DFT results

A neutral Zn vacancy defect (Vac(Zn)) (next to 2 Pd and 8 Zn) in intermetallic ZrPdZn11 (No. 2) (26-atom cell) was studied in r2SCAN+D3(BJ)-ATM, where its DOS within ~0.4 eV of E_F equals 0.329 states/eV per atom. Within HSE12, W on the Sc site (W(Sc)) in intermetallic Mg2Sc2Ag3 (No. 166) (1 in 8) is found to have a DOS within ~0.4 eV of E_F of 0.427 states/eV per atom. Ag substituting for Pd (site 1 of 4) in Hf2Pd9Sn (P4/mmm) (1 in 18) was studied in r2SCAN+SOC, where its DOS within ~0.4 eV of E_F equals 0.254 states/eV per atom. Within HISS, MoAl2 (Cmcm) is found to have a DOS within ~0.4 eV of E_F of 0.187 states/eV per atom.